DFT results

trigonal CdS5Zn4 (P3m1, trigonal), (11-20) surface / r2SCAN / surface energy: 0.42 J/m2
film of rhombohedral Ca2AsI(10-14) on cubic SrTiO3(100) / r²SCAN+rVV10 with HSE06 band edges / valence offset (film less substrate): 2.94 eV / conduction offset (film less substrate): 1.71 eV